Calculations on Si atom adsorbed on Mo(110) at a Br precoverage of 6.2 nm⁻² (periodic surface cell of 1.12 square nanometres) with rev-vdW-DF2 yield a minimum bond length from adsorbed-species silicon to surface molybdenum of 2.48 Å.
Calculations on SiH2Br on the Mo/Si-terminated (110) surface of tetragonal MoSi2 with rev-vdW-DF2 (remark: some starts fell apart, so it may be short-lived) yield a minimum bond length from adsorbed-species silicon to surface molybdenum of 2.52 Å, a minimum bond length from adsorbed-species bromine to surface molybdenum of 2.77 Å, an intra-adsorbate Si–H bond length of 1.50 Å and an intra-adsorbate Si–Br bond length of 2.59 Å.